DFT results

Crystal; Symmetry; System; Method; Remark; Ballistic quantum conductance at ΔEF = -0.2 eV [G₀]; Ballistic quantum conductance at ΔEF = -0.1 eV [G₀]; Ballistic quantum conductance at ΔEF = +0.1 eV [G₀]; Ballistic quantum conductance at ΔEF = +0.2 eV [G₀]
Al3Ir; #194; unsupported nanowire of diameter 0.85 nm with its axis along [2-1-10], made, periodic Al12Ir4 cell of 16 atoms, current parallel to the wire, at 300 K; r²SCAN; "not checked against measurements; partly reconstructed from the ideal cut"; 1.42; 2.79; 4.62; 4.07
Ti (titanium); #194; unsupported nanowire of diameter 0.44 nm with its axis along [0001], made, periodic cell of 4 atoms, current parallel to the wire, at 300 K; PBEsol on rescaled r²SCAN geometries; "not checked against measurements; a lower magnetic state may have been missed"; 2.79; 1.58; 1.61; 1.65
Nb3Al (triniobium aluminide); #223; unsupported nanowire of diameter 0.59 nm with its axis along [100], made, periodic Al2Nb6 cell of 8 atoms, current parallel to the wire, at 300 K; PBEsol + non-self-consistent spin-orbit coupling on rescaled r²SCAN geometries; "not checked against measurements; functionals differ widely on its moments; run without spin, though it may be magnetic"; 3.72; 3.38; 4.66; 3.35